Calculated properties

When (HF)4(ClF) [Cm, No. 8] (element: Cl, hole: whole) is calculated with r2SCAN, with a whole hole, the position of the first maximum in the first derivative of the full-core-hole Cl K-edge XAS spectrum is 2821.6 eV, the photon energy of the first Cl K-edge NEXAFS peak (FCH) is 2822.0 eV, the Cl K-edge XANES first-peak cross section (full core hole) is 0.477 Mb and the position of the most intense feature in the chlorine K-edge spectrum calculated with a full 1s hole is 2822.0 eV.